Calculated properties

r2SCAN+rVV10 run on a single Cu adatom on Ta(110) with Ge in a quarter of its top layer (remark: this method missed its lab check on metal adatoms; a lower site may have been missed; the clean slab's structure differs between functionals; the added element's arrangement is assumed) finished: energy change on adsorbing an isolated atom on the surface (negative if bound) = -3.934 eV
HSE06 ΔSCF on r2SCAN geometries run on amorphous In-Zn oxide (In:Zn = 1:2), Zn atom (neighbours O at 1.90, 1.91 and 1.95 Å; H at 1.85 Å; nearest metal In at 3.04 Å; 1.85 Å from the defect) at an O vacancy holding two H (charge +2; as one H on metal and a hydroxyl; the missing O was bonded to 2 In and 2 Zn; nearest metals Zn at 1.9 Å, In at 2.0 Å, In at 2.3 Å, Zn at 3.0 Å and Zn at 3.5 Å) (remark: not checked against measurements; a learned potential made the glass; without the cell's charged background, about 0.2 eV higher per unit of positive charge) finished: Zn 2p XPS binding energy shift vs. the mean over Zn atoms in the defect-free film = 0.40 eV
PBEsol on HSE06 geometries run on GaN, interstitial N (N_i), charge +1, spin 1, about Cs symmetry, nucleus: Ga with 4 N at 1.92 to 1.95 Å, 4.56 Å from the atom with the most spin, mean of 2 alike (remark: the isotropic part lacks core polarization) finished: Fermi contact term for ⁶⁹Ga = 8.97 MHz, axial hyperfine coupling constant b of ⁶⁹Ga (with A∥ = a + 2b) = 1.19 MHz
scalar-relativistic Hartree-Fock run on an isolated pair of neutral Li and Ar atoms, lowest electronic state found, head-on collision, by centre-of-mass energy (remark: not checked against measurements) finished: closest-approach distance at 1000 eV = 0.2382 Å, closest-approach distance at 3000 eV = 0.1244 Å
rev-vdW-DF2//r2SCAN+rVV10 run on bare NiSi(010), in the setting Pnma, whose b is the shortest axis, reaction aniline → C6H6N* + H* (by C-H scission), 1.13 nm² cell (remark: not checked against measurements; the slab has a lower form) finished: energy of the adsorbed products relative to the separated reactants = -1.78 eV
PBEsol ΔSCF on r2SCAN+rVV10 geometries run on α-cristobalite SiO2(101) with 4.9 single silanols per nm², surface O atom (bonded to Si, and to V of the adsorbate; 0.4 Å below the adsorbate-free surface's top heavy atom) beside the adsorbed product of the step O-H* + VO(OiPr)3 → O-VO(OiPr)2* + iPrOH, coverage 0.61 per nm² (remark: its lab check passed, but had no case like this; the product may have lower forms) finished: binding energy Eb of the oxygen 1s level with respect to the vacuum level of the surface without adsorbates (calibrated to one measured line) = 537.17 eV, ΔEB(O 1s) relative to the substrate line = -0.77 eV
PW6B95-D3(BJ)//ωB97X-D3(BJ) run on precursor complex in the gas-phase ligand metathesis of ScCl3 with SiH2I2 giving ScCl2I and SiH2ClI, spin-zero state (remark: not checked against measurements) finished: 298 K enthalpy referenced to the isolated reactants = -72.4 kJ/mol
rev-vdW-DF2 run on reaction Al(CH3CH(CH2)CH3)(acac)* → Al(CH3CH(CH2)CH3)* + acac* on Al-terminated θ-CuAl2(001), acac: acetylacetonate (remark: this method missed its lab check; DFT didn't follow the whole path) finished: ETS − EIS, with the adsorbed reactant as initial state = 0.89 eV
transition-state theory on r2SCAN+rVV10 run on 2×1-reconstructed Si(100) surface with each dimer atom capped by a single hydrogen atom, reaction Si-H* + ZrCl4 → Si-Cl* + ZrHCl3 (ligand's swap with surface hydrogen), computational cell spanning 1.18 nm^2 (remark: not checked against measurements; the products lie above the transition state) finished: log10 of the reaction rate per free site (s⁻¹) from the gas phase at 1 Torr and 100 °C = -8.8, log10 of the reaction rate per free site (s⁻¹) from the gas phase at 1 Torr and 200 °C = -6.8, log10 of the reaction rate per free site (s⁻¹) from the gas phase at 1 Torr and 300 °C = -5.5, log10 of the reaction rate per free site (s⁻¹) from the gas phase at 1 Torr and 400 °C = -4.5, log10(k/s⁻¹) from the adsorbed state at 100 °C = -3.1, log10(k/s⁻¹) from the adsorbed state at 200 °C = 0.1
HISS run on beta-Si3N4 (P63/m), P on Si's site next to interstitial H, net spin 0 μB at charge +2 and 1 μB at charge +1, in a metastable form at charge +1 (remark: one charge is never the lowest (negative U); the pair isn't bound at some charges) finished: mass-weighted displacement ΔQ between charge states +2 and +1 = 2.15 amu^½ Å, maximum atomic displacement between charge states +2 and +1 = 0.24 Å
PBEsol ΔSCF on HSE06 geometries run on SiO2 on the {0001} faces of 4H-SiC, C atom (bonded to 4 Si at 1.86 to 1.90 Å; 3.1 Å from the defect's centre; 6.4 Å into the 4H-SiC from the interface at the Si face (0001) of 4H-SiC) at Si on C's site (charge 0; 6.4 Å into the 4H-SiC from the interface at the Si face (0001) of 4H-SiC) in a stack (remark: atoms' shifts narrowly missed their lab check; one small model of the interface) finished: C 1s core-level shift (CLS) referenced to the same atom in the defect-free cell = -0.05 eV, initial-state C 1s binding energy shift relative to the same atom in the defect-free structure = 0.00 eV, C 1s ΔBE, final-state part (with defect minus without, same atom) = -0.05 eV
LAK on r2SCAN geometries run on amorphous In-Ga-Zn oxide (In:Ga:Zn = 1:3:2), Zn atom (bonded to 5 O; to 4 O without the defect; 3.42 Å from the defect) at an O vacancy (charge +2; the missing O was bonded to 1 In and 2 Ga; nearest metals Ga at 2.3 Å, In at 2.3 Å, Ga at 2.8 Å, Ga at 3.2 Å and Ga at 3.2 Å) (remark: such values missed their lab check; a learned potential made the glass) finished: zinc-67 quadrupolar coupling C_Q = 18.0 MHz